formula	symmetry	system	method	result
(110) NbMoCr2C2 surface	#99	4.3 Å thick film	r2SCAN meta-GGA	density of states within about 0.2 eV of the Fermi energy 0.671 states/eV per atom
Cu4As	#87	-	r²SCAN+D3(BJ)	density of states within about 0.2 eV of the Fermi energy 0.286 states/eV per atom
(110) Y5Cu4Al surface	#123	7.3 Å thick film	DFT (PBEsol)	density of states within about 0.2 eV of the Fermi energy 0.860 states/eV per atom
MgCo2B2	I4/mmm	-	HSE06 hybrid DFT	density of states within about 0.2 eV of the Fermi energy 0.128 states/eV per atom
Ru2NiGeSi2	P4/mmm	-	vdW-DF2	density of states within about 0.2 eV of the Fermi energy 0.368 states/eV per atom
(101) Hf2TiGe2 surface	#127	9.8 Å thick film	DFT (PBEsol)	density of states within about 0.2 eV of the Fermi energy 0.984 states/eV per atom
CeIrGe3	I4mm	(100) surface, 4.4 Å film	HSE06 hybrid DFT	density of states within about 0.2 eV of the Fermi energy 0.481 states/eV per atom; spin polarisation near the Fermi level 3.70 %; max. atomic spin moment ms 0.984 μB
(101) Ru4AuAl5 surface	#123	8.9 Å thick film	MS-B86bl	density of states within about 0.2 eV of the Fermi energy 0.535 states/eV per atom